Formula; Space group; Functional; Remark; net spin moment [μB/atom]
K2HgTiO4; Amm2; r²SCAN+rVV10; -; 0.0
LiInI; I4/mmm; r²SCAN; -; 0.0
Hg(SCN)2; C2/m; r²SCAN; -; 0.0
NaFeSe2; I-42d; r²SCAN+rVV10; -; 0.0
Y3CdTe4; #221; PBE; -; 0.0
Cs3ScV2O8; #164; r²SCAN; -; 0.0
Hf2SnN MAX phase; -; r²SCAN+rVV10; -; 0.0
NaEuPt6B2; #191; r²SCAN; the magnetic order is undecided; 0.0
Rb2GeBr2Cl2; #139; r²SCAN+rVV10; -; 0.0
Mg3Pt3SnSb2; #44; r²SCAN; -; 0.0
Ca2PtSiI; R3m; r²SCAN; -; 0.0
LiCuZrS3; #11; r²SCAN+rVV10; -; 0.0